First-principles data

LDA predicts that wurtzite-structure GaN containing 16.7 at.% magnesium and 16.7 at.% hafnium relative to total cations ((0001)-oriented film at -2% biaxial strain, single Ga32Mg8Hf8N48 special quasirandom structure) (remark: not checked against measurements) has an a of 3.187 Å and a c-axis lattice parameter of 5.261 Å.